First-principles data

orthorhombic intermetallic WFeIr2 (Pmmm, no. 47); DFT-r2SCAN; permittivity at 633 nm (ε1) 11; permittivity at 633 nm (ε2) 34
orthorhombic intermetallic SrAu10In (Pmmm, no. 47); DFT-r2SCAN; permittivity at 633 nm (ε1) -8.2; permittivity at 633 nm (ε2) 13